Simulation summary

compound	case	method	remark	¹⁷O quadrupolar coupling constant C_Q [MHz]	asymmetry parameter η of the electric field gradient tensor
amorphous InGaZnO4	O atom (bonded to 2 In and 1 Ga at 1.85 to 2.14 Å) (the higher in coupling of 2 such), defect-free, quenched sample 4	DFT-r2SCAN	such values missed their lab check; a learned potential made the glass	5.42	0.23